Calculated properties

formula; symmetry; functional; E_form [eV per atom]
Ba2Pt; R-3m; vdW-DF3-opt1; -0.65
Cd4SSeTe2; Cmmm; PET-OMAD-S (machine-learned potential); -0.32